a-SiO$_{2}$ (4.1 OH/nm²), reaction O-[C3H9Si]* + WCl5 → O-WCl4* + [C3H9Si]Cl at a full inhibitor layer of (dimethylamino)trimethylsilane (bound by SiMe3(NMe2) + H* → SiC3H9* + C2H7N; 2.8 per nm²), slab cell with a surface area of 1.45 nm²
functional: r²SCAN+rVV10
remark: one patch of a glass that a learned potential made; the slab has a lower form
reacting Si-Cl distance at the transition state: 2.76 Å
reacting W-O distance at the transition state: 2.02 Å
reacting Si-O distance at the transition state: 2.41 Å
reacting W-Cl distance at the transition state: 2.42 Å